Computed values

formula; symmetry; case; method; remark; result
4H-SiC; -; complex of a magnesium-for-silicon substitution and a phosphorus-for-carbon substitution, 4H polytype, charge +2, spin 3/2, on the quasi-cubic site of C and the quasi-cubic site of Si, about C3v symmetry, nucleus: P with 3 Si at 2.17 Å and 1 Mg at 2.39 Å, part of the defect, 3.18 Å from the atom with the most spin; DD-PBE0 on HSE06 geometries; -; N↑ − N↓ in the atom's Voronoi cell 0.216 electrons
Mo3Al; Pm-3n; unsupported 1.18-nm-thick nanosheet with (100) faces, made, 9 atomic layers, both faces Al/Mo-terminated; RPBE on rescaled r²SCAN geometries; this method missed its lab check on elements' work functions; workfunction ϕ 4.48 eV
Si(100)-(2×1), with one H on each dimer atom; -; band of the symmetric C-H stretch of CH3 bonded to C (6 modes per cell) at the reacting site after the step Si-H* + Mo(NtBu)2(NMe2)2 → Si-Mo(NtBu)2(NMe2)* + HNMe2, 1.2 nm² cell; PBEsol; "not checked against measurements; the product may have lower forms"; out-of-plane IR intensity per cell 32 km/mol
amorphous phase of InGaZnO4 (270 K/ps quench); -; "Ga atom (with a share of the trapped electrons; neighbours O at 1.84, 1.93 and 1.98 Å; nearest metal Zn at 2.71 Å; 1.69 Å from the defect) at an O vacancy holding one H (charge -1; as H on metal; the missing O was bonded to 1 In, 1 Ga and 2 Zn; nearest metals Ga at 1.7 Å, Zn at 1.9 Å, In at 2.1 Å, Zn at 2.2 Å and Zn at 3.4 Å)"; r²SCAN ΔSCF; "not checked against measurements; a learned potential made the glass; metals trap two of the electrons, and in HSE06 such forms are almost never as stable as charge +1; without the cell's charged background, about 0.2 eV higher per unit of positive charge"; ΔBE(Ga 2p) relative to the Ga mean in the defect-free film -0.53 eV
CH3N(CH3)CH2CH(O)N(CH3)CH3* dissociation to CH3N(CH3)CH2CHN(CH3)CH3* + O* at the (0001) surface of cobalt; -; -; harmonic transition-state theory on rev-vdW-DF2; this method missed its lab check on barriers; "base-10 logarithm of the forward reaction rate constant in s⁻¹ at 200 °C 7.6; base-10 logarithm of the forward reaction rate constant in s⁻¹ at 300 °C 8.7; base-10 logarithm of the forward reaction rate constant in s⁻¹ at 400 °C 9.4; 300 °C reverse rate constant per site at unit coverages, log10(k/s⁻¹) 6.0"
SiHCl3 + CH3CH2OH → SiCl3OCH2CH3 + H2 (gas-phase protonolysis); -; -; transition-state theory with Eckart tunneling on CCSD(T)//ωB97X-D3(BJ); the same calculation in ωB97M-V missed its lab check on rates; "log10(k_∞/cm³ molecule⁻¹ s⁻¹) at 100 °C -31.2; log10(k_∞/cm³ molecule⁻¹ s⁻¹) at 200 °C -27.9; log10(k_∞/cm³ molecule⁻¹ s⁻¹) at 300 °C -25.7; log10(k_∞/cm³ molecule⁻¹ s⁻¹) at 400 °C -24.1"
single Sc atom on Se-deficient freestanding monolayer GaSe, one Se atom removed from the top surface; -; where it lands from above, in a periodic sheet of 63 atoms; r²SCAN+rVV10; -; "highest occupied molecular orbital (HOMO) energy with respect to the vacuum on the atom's side of the sheet -4.74 eV; LUMO energy referenced to vacuum at the atom-bearing face -3.90 eV"
amorphous Ga2O3; -; "H atom (neighbours Ga at 1.60 Å (which has 3 O); nearest O at 2.56 and 2.64 Å) at an O vacancy holding two H (charge +2; as one H on metal and a hydroxyl; the missing O was bonded to 3 Ga; nearest metals Ga at 1.9 Å, Ga at 2.3 Å, Ga at 2.5 Å, Ga at 2.7 Å and Ga at 2.9 Å)"; HSE06 on r²SCAN geometries; "such values missed their lab check, which had only other elements; a learned potential made the glass"; "electric quadrupole coupling constant C_Q of the ²H nucleus 0.066 MHz; electric-field-gradient (EFG) asymmetry η 0.05"
amorphous In-Ga-Zn oxide (In:Ga:Zn = 3:2:1); -; "O atom (bonded to 1 In, 2 Ga and 1 Zn; 3.80 Å from the defect) at interstitial H (charge +1; as a hydroxyl; nearest metals Ga at 2.2 Å, Ga at 2.4 Å, Zn at 2.5 Å, In at 3.0 Å and In at 3.0 Å)"; LAK on r²SCAN geometries; "such values missed their lab check; a learned potential made the glass"; oxygen-17 quadrupolar coupling C_Q 1.07 MHz
amorphous In-Zn oxide (In:Zn = 2:1); -; "In atom (bonded to 5 O and 1 H; to 6 O without the defect; 1.97 Å from the defect) at interstitial H (charge -1; as H on metal; nearest metals In at 1.9 Å, In at 2.0 Å, In at 2.2 Å, In at 3.0 Å and Zn at 3.3 Å)"; r²SCAN; "such values missed their lab check, which had only other elements; a learned potential made the glass; usually not the lowest form at this charge; includes a lasting rearrangement of the glass"; "C_Q(¹¹⁵In) -101 MHz; electric-field-gradient (EFG) asymmetry η 0.79"
a-GaZnO (Ga:Zn = 5:1); -; "Ga atom (bonded to 4 O; 2.84 Å from the defect) at an O vacancy holding two H (charge +2; as one H on metal and a hydroxyl; the missing O was bonded to 3 Ga; nearest metals Ga at 1.6 Å, Ga at 2.6 Å, Ga at 3.0 Å, Ga at 3.3 Å and Ga at 3.3 Å)"; HSE06 on r²SCAN geometries; "such values missed their lab check; a learned potential made the glass"; quadrupole interaction constant C_Q of the ⁷¹Ga nucleus -20.1 MHz
Ta; Im-3m; B bound to a monovacancy, B next to 9 Ta, including the vacancy's formation, B taken from α-rhombohedral B; PBEsol on rescaled r²SCAN geometries; not checked against measurements; heat of solution without zero-point correction 1.92 eV